Simulation summary

Task: estimate the transition-state theory on rev-vdW-DF2//r2SCAN+rVV10 result for the reaction Mo(CO)6 → Mo(CO)5* + CO* at a full inhibitor layer of pivalic acid (bound by tBuCOOH → C5H9O2* + ½ H2; 3.9 per nm²), less one molecule per cell, on pristine TiN(100) (surface cell area 1.78 nm², p = 10 Pa) (remark: not checked against measurements; with estimated vibrations).
Answer: log10 of the reactive sticking coefficient at 250 °C -32.7